Task: estimate the PET-OMAD-S (machine-learned potential) result for Cu2HgSiSe4 [I-42m] (-4.5% equibiaxial strain in (001)).
Answer: wavenumber of the lowest-lying optical phonon at the Brillouin zone centre (negative if imaginary) 29.09 cm⁻¹

Q: What does MS-B86bl give for ZrScInAl [I4/mmm]?
A: The near-Fermi-level density of states (DOS, window half-width ≈ 0.4 eV) is 0.771 states/eV per atom and the mixing energy relative to Zr2InAl and Sc2InAl in the P4/mmm structure is 25.38 meV/atom.

Q: What does HISS give for Sc2ZnGeN4 [I-4] (+0.8% biaxial strain in the (110) plane)?
A: The computed bandgap energy is 4.53 eV.

Q: What does DFT-PBEsol give for WMoPt2 [I4/mmm]?
A: The wavenumber of the lowest-lying optical phonon at the Brillouin zone centre (negative if imaginary) is 88.21 cm⁻¹, the phonon-limited in-plane resistivity ρab at room temperature is 28.02 micro-ohm cm, the ρc (phonon-limited, 300 K) is 21.74 micro-ohm cm, the electron-phonon mass enhancement parameter λ is 0.515 and the electron mean free path at room temperature is 4.972 nm.